Computed values

[r²SCAN+rVV10] Cu(100) with Pt in a quarter of its top layer (remark: the added element's arrangement is assumed): d-band centre of top-layer Cu with respect to E_F = -2.41 eV, d-band centre of top-layer Pt with respect to E_F = -2.50 eV